DFT results

nickel monosilicide in Pnma, no. 62, Cr on the Si site (Cr$_\text{Si}$) / PBEsol + defect scattering theory (remark: not checked against measurements) / Tr(Δρ$_0$)/(3c) (c → 0): 17.8 μΩ cm per at.%
amorphous In-Ga-Zn oxide (In:Ga:Zn = 2:1:1), Ga atom (bonded to 5 O; 3.74 Å from the defect) at an O vacancy holding one H (charge -1; as H on metal; the missing O was bonded to 2 Ga and 1 Zn; nearest metals Ga at 1.7 Å, Ga at 1.9 Å, Zn at 2.4 Å, Ga at 2.6 Å and Ga at 3.7 Å) / LAK on r2SCAN geometries (remark: such values missed their lab check; a learned potential made the glass; the structure isn't a minimum in HSE06; metals trap two of the electrons, and in HSE06 such forms are almost never as stable as charge +1) / ⁷¹Ga quadrupole coupling C_Q (eQV_zz/h): 6.3 MHz
gaseous Zn(iPr)Cl / PBE0-D3(BJ) / permanent dipole moment: 2.81 D / orbital energy of the HOMO: -7.59 eV / calculated H-L gap: 6.90 eV / zero-point vibrational energy (ZPVE): 247.4 kJ mol⁻¹ / molar entropy under standard conditions of pressure, 298 K: 359 J/(mol K) / harmonic vibrational frequency of the most intense IR band: 3017 cm⁻¹
bare (100) face of TiN, reaction RuCp2 → C10H9Ru* + H* (by C-H scission, on the surface's metal atoms; RuCp2 = bis(cyclopentadienyl)ruthenium) at a full inhibitor layer of pyridine (bound by pyridine → C5H4N* + ½ H2; 4.5 per nm²), 1.78 nm² cell / rev-vdW-DF2//r2SCAN+rVV10 (remark: not checked against measurements; from a constrained structure, not a true saddle; other bonds change too) / apparent activation energy relative to the separated reactants: 4.24 eV / E$_{TS}$ − E$_{IS}$, with the adsorbed state as initial state (IS): 4.78 eV / inhibitor-induced shift in transition-state energy (inhibited minus uninhibited surface, each at its best site): 3.41 eV
[Ni(N$_2$H$_4$)(H$_2$O)$_5$]²⁺ complex in water, octahedral, triplet, ligand bound by 1 amine N; ligand, in any protonation state: hydrazine / B3LYP-D4/C-PCM with 12 explicit outer waters / average Ni–N(amino) bond distance: 2.113 Å / mean nickel–oxygen distance for inner-sphere water ligands: 2.116 Å / number of hydrogen bonds accepted from the solute by outer-shell water molecules: 10 / number of hydrogen bonds donated to the solute by outer-shell water molecules: 5
amorphous In-Ga oxide (In:Ga = 1:5), Ga atom (neighbours O at 1.82, 1.90, 1.97 and 1.98 Å; H at 1.74 Å; nearest metal Ga at 2.79 Å; 1.74 Å from the defect) at interstitial H (charge -1; as H on metal; nearest metals Ga at 1.7 Å, In at 2.0 Å, Ga at 3.1 Å, Ga at 3.2 Å and Ga at 3.2 Å) / LAK ΔSCF on r2SCAN geometries (remark: not checked against measurements; a learned potential made the glass; usually not the lowest form at this charge; includes a lasting rearrangement of the glass; without the cell's charged background, about 0.2 eV higher per unit of positive charge) / ΔBE(Ga 2p) relative to the Ga mean in the defect-free film: -0.54 eV
abstraction Ga(C$_2$H$_5$)$_3$(g) + OH(g) → Ga(C$_2$H$_4$)(C$_2$H$_5$)$_2$(g) + H$_2$O(g) / ωB97X-D3(BJ) / S(TS) − S(separated reactants) at 298 K and 1 bar on the doublet spin surface: -153.0 J/(mol K) / ΔZPVE from the separated reactants to the doublet TS: -0.7 kJ mol⁻¹
gaseous NbCl4, name: niobium tetrachloride / CCSD(T)//ωB97X-D3(BJ) (remark: not checked against measurements) / ionisation energy (vertical): 7.93 eV / adiabatic ionization energy: 7.74 eV / vertical electron affinity: 2.12 eV / adiabatic EA: 2.58 eV / E(neutral) − E(anion) at the anion's equilibrium geometry: 2.92 eV
β-Si$_3$N$_4$(0001) terminated with 6.0 NH$_2$ and 6.0 NH groups per nm², reaction Hf-N-H* + BCl3 → Hf-N-BCl2* + HCl (next cycle's ligand exchange; following N-H* + HfCl4 → N-HfCl3* + HCl and then N-HfCl3* + NH3 → N-HfCl2(NH2)* + HCl and then N-HfCl2(NH2)* + NH3 → N-HfCl(NH2)2* + HCl and then N-HfCl(NH2)2* + NH3 → N-Hf(NH2)3* + HCl; the grafted Hf is bonded to one N and two NH2 of the surface), 1.50 nm² cell / r2SCAN+rVV10 (remark: not checked against measurements) / adsorption energy of the reactant before it reacts (negative values mean binding): -2.46 eV / energy change on going from the separated reactants to the separated products: -1.68 eV / pre-desorption reaction energy, from separated reactants to adsorbed products: -2.24 eV / energy needed to release the adsorbed product into the gas phase: 0.57 eV
gas-phase reaction Ga(OtBu)3 → Ga(OtBu)2 + OtBu / PBE0-D3(BJ) / R(Ga-O_LG) in the reactant, LG = leaving group: 1.768 Å / total Wiberg-Mayer bond order to the dissociating ligand: 0.86 / k$_{rel}$ (relaxed force constant) of the bond undergoing dissociation: 371 N/m / total Bader charge of the departing ligand in the reactant complex: -0.62 e / vertical electronic dissociation energy (unrelaxed fragments): 382 kJ mol⁻¹
the Al vacancy on Al-terminated D022 Al3Ta(101), ideal cut, lowest-energy termination / DFT-PBEsol (remark: not checked against measurements; this ideal face wouldn't be stable in equilibrium) / effective energy of formation at 300 °C with respect to the bulk stoichiometric crystal: 0.34 eV
monoclinic (P21/c) Hf0.5Zr0.5O2 with Sc on 6.25% of the cation sites and compensating vacancies on 1.56% of the O sites, clamped to the polar phase's (001) plane at 0% biaxial strain, in its own lowest orientation, one quasi-random Hf15Zr15Sc2O63 cell / r2SCAN+rVV10 / lattice parameter β of the monoclinic cell: 98.7 degrees / cell volume normalized per cation site: 34.40 Å^3 / σ$_{in}$-plane, mean (+ tensile, − compressive): -0.9 GPa